{"compound": "a free-standing (110) film of 5 cation layers cut from tetragonal (P42/nmc) ZrO2", "system": "indexed on a 3.6 × 3.6 × 5.2 Å cell, bare, held to its symmetry", "method": "r2SCAN+rVV10", "remark": "not checked against measurements; keeps its phase only while its symmetry is held; the k-mesh can miss a band edge", "ionisation energy I (mean of top and bottom faces) [eV]": 7.40, "χ (mean of both faces) [eV]": 3.84, "calculated bandgap energy (counting any surface states) [eV]": 3.56}
{"compound": "slab model of the tetragonal Hf0.5Zr0.5O2 (110) surface (P42/nmc, free-standing, 6 cation layers)", "system": "clean film at a biaxial strain of -1.5%, Hf planes alternating with Zr planes, indexed to a 3.6 × 3.6 × 5.2 Å bulk cell", "method": "r2SCAN+rVV10", "remark": "the same calculation in HSE06 missed its lab check; it may have no barrier to the lower form; only metastable; the k-mesh can miss a band edge", "E_vac − E_VBM(bulk) averaged over both surfaces [eV]": 8.23}
{"compound": "slab model of the orthorhombic Pca21 HfO2 (101) surface (free-standing, 12 cation layers)", "system": "polar c axis, 1 O²⁻ moved from the negative face to the positive face per 1×2 surface supercell of 73 Å²", "method": "r2SCAN+rVV10", "remark": "the same calculation in HSE06 missed its lab check; the k-mesh can miss a band edge", "ionisation potential from the bulk valence band maximum at the positively polarised face [eV]": 7.26, "depth of the bulk valence band maximum below the vacuum level of the negative polar face [eV]": 6.43}
{"compound": "self-supporting (101)-cut sheet of tetragonal anatase (I41/amd) TiO2 made up of 5 layers of cations", "system": "no adsorbates", "method": "one-shot HSE06 on r2SCAN+rVV10 orbitals and geometries", "remark": "this method missed its lab check; the k-mesh can miss a band edge", "E_vac − E_VBM(bulk) averaged over both surfaces [eV]": 8.43}